DFT results

CdF₂, neutral v_F in a sheet, F-rich environment, 36 atoms per supercell by PBE → E_form 4.39 eV
K4Na2Al2As3P [P1], neutral Na vacancy, 24-atom cell, from the pure elements by PBEsol+D3 (remark: doubtful: it includes the strain energy of another functional's geometry) → E_form 1.67 eV